{"compound": "inward hopping of O at the Pd (100) facet", "system": "1.6 O atoms/nm², from the lowest-energy site within 2.15 Å below the surface to the lowest-energy site at a depth of 2.15–4.3 Å", "method": "r²SCAN+rVV10 on rescaled rev-vdW-DF2 geometries", "remark": "not checked against measurements; not the effective barrier, as the route passes a lower minimum that would trap the atom", "saddle-point energy relative to the initial site, ZPE not included [eV]": 1.38}
{"compound": "penetration of atomic sulfur into the silicon-terminated (111) surface of CoSi₂", "system": "2.0 S atoms/nm², from the lowest-energy site within 2.58 Å below the surface to the lowest-energy site at a depth of 2.58–5.16 Å", "method": "r²SCAN+rVV10 on rescaled rev-vdW-DF2 geometries", "remark": "not checked against measurements; the thin clean slab is slightly more stable with its upper planes slid; metastable, as a structure with a displaced host atom lies over 1 eV lower; the saddle leads to a state with a displaced host atom; not the effective barrier, as the route passes a lower minimum that would trap the atom", "saddle-point energy relative to the initial site, ZPE not included [eV]": 0.12}